Calculated properties

* Cs2RbTlCl4 (I4/mmm): PBEsol+D3(BJ) (remark: doubtful: it includes the strain energy of another functional's geometry) ΔE_mix vs. I4/mmm Rb3TlCl4 and I4/mmm Cs3TlCl4 11.52 meV/atom